Simulation summary

C (Fd-3m), Be on C's site next to N on C's site, charge 0, spin 1/2, about Cs symmetry, nucleus: C with 3 C at 1.50 to 1.53 Å and 1 Be at 1.64 Å, 2.7 Å from the atom with the most spin, mean of 2 alike
functional: r2SCAN on HSE06 geometries
site spin magnetisation (Voronoi-cell integration): 0.065 electrons

α-cristobalite SiO2(101) with 4.9 single silanols per nm², reaction O-SiH(NMe2)2* + tBuOH → O-SiH(NMe2)(OtBu)* + HNMe2 (co-reactant's ligand exchange; following O-H* + SiH(NMe2)3 → O-SiH(NMe2)2* + HNMe2; the grafted Si is bonded to one O of the surface), 1.63 nm² cell
functional: transition-state theory on rev-vdW-DF2//r2SCAN+rVV10
remark: r2SCAN+rVV10 missed its lab check on barriers; a higher saddle may lie on the way
lg(k/s⁻¹) for passage over the barrier from the adsorbed state at 100 °C: -3.6
lg(k/s⁻¹) for passage over the barrier from the adsorbed state at 200 °C: -0.4
lg(k/s⁻¹) for passage over the barrier from the adsorbed state at 300 °C: 1.7
lg(k/s⁻¹) for passage over the barrier from the adsorbed state at 400 °C: 3.1